First-principles data

Q: What does rev-vdW-DF2 give for the reaction SiOCH(CH3)2* → CH3CH(CH3)O* + Si* on Si-terminated C49-TiSi2(021) (axes a < c < b)?
A: The O-Si distance in the transition state (breaking bond) is 2.17 Å, the magnitude of the transition state's imaginary frequency (rigid slab) is 86 cm-1, the net Bader charge on the adsorbate in the transition state is -0.75 e and the zero-point correction to the forward barrier is -0.03 eV.

Q: What does rev-vdW-DF2 give for the reaction SiClOC(CH3)(CHC(CH3)(O))* → acac* + SiCl* on Co/Si-terminated CoSi2(110) (acac: acetylacetonate)?
A: The O-Si distance in the transition state (breaking bond) is 2.76 Å, the magnitude of the transition state's imaginary frequency (rigid slab) is 97 cm-1, the net Bader charge on the adsorbate in the transition state is -1.97 e and the zero-point correction to the forward barrier is -0.04 eV.

Q: What does rev-vdW-DF2 give for the dissociation of SiH$_2$OC(CH$_3$)(CHC(CH$_3$)(O))* into acac* and SiH$_2$* on Ru/Si-terminated RuSi(110) (CsCl structure) (acac: acetylacetonate)?
A: The O-Si distance in the transition state (breaking bond) is 2.43 Å, the magnitude of the transition state's imaginary frequency (rigid slab) is 101 cm-1, the net Bader charge on the adsorbate in the transition state is -0.88 e and the zero-point correction to the forward barrier is -0.07 eV.

Q: What does rev-vdW-DF2 give for the reaction SiOC(CH3)(CHC(CH3)(O))* → acac* + Si* on Si-terminated IrSi(011) (axes b < a < c) (acac: acetylacetonate)?
A: The O-Si distance in the transition state (breaking bond) is 2.88 Å, the magnitude of the transition state's imaginary frequency (rigid slab) is 40 cm-1, the net Bader charge on the adsorbate in the transition state is -0.14 e and the zero-point correction to the forward barrier is -0.04 eV.

Q: What does rev-vdW-DF2 give for the reaction SiCl2OH* → SiCl2* + OH* on Mo/Si-terminated tetragonal MoSi2(110)?
A: The O-Si distance in the transition state (breaking bond) is 2.37 Å, the magnitude of the transition state's imaginary frequency (rigid slab) is 126 cm-1, the net Bader charge on the adsorbate in the transition state is -0.81 e and the zero-point correction to the forward barrier is 0.01 eV.

Q: What does rev-vdW-DF2 give for the reaction SiH3OC(CH3)(CHC(CH3)(O))* → acac* + SiH3* on Ni/Si-terminated NiSi(111) (acac: acetylacetonate)?
A: The O-Si distance in the transition state (breaking bond) is 2.18 Å, the magnitude of the transition state's imaginary frequency (rigid slab) is 440 cm-1, the net Bader charge on the adsorbate in the transition state is -1.91 e and the zero-point correction to the forward barrier is -0.06 eV.

Q: What does rev-vdW-DF2 give for OSiO* → SiO* + O* on Mo(321)?
A: The O-Si distance in the transition state (breaking bond) is 2.12 Å, the magnitude of the transition state's imaginary frequency (rigid slab) is 204 cm-1, the net Bader charge on the adsorbate in the transition state is -1.63 e and the zero-point correction to the forward barrier is -0.04 eV.

Q: What does rev-vdW-DF2 give for the conversion of the SiIOC(CH$_3$)(CHC(CH$_3$)(O)) adsorbate to acetylacetonate and SiI adspecies at the Si-terminated (011) surface of the MnP-type phase of RhSi (unit cell with b < a < c) (acac: acetylacetonate)?
A: The O-Si distance in the transition state (breaking bond) is 2.20 Å, the magnitude of the transition state's imaginary frequency (rigid slab) is 85 cm-1, the net Bader charge on the adsorbate in the transition state is -0.50 e and the zero-point correction to the forward barrier is -0.06 eV.

Task: estimate the rev-vdW-DF2 result for SiHOCH$_3$(ads) → CH$_3$O(ads) + SiH(ads) on HfSi(210) (Si termination, cell axes b < c < a).
Answer: O-Si distance in the transition state (breaking bond) 2.50 Å, magnitude of the transition state's imaginary frequency (rigid slab) 103 cm-1, net Bader charge on the adsorbate in the transition state -0.72 e and zero-point correction to the forward barrier -0.04 eV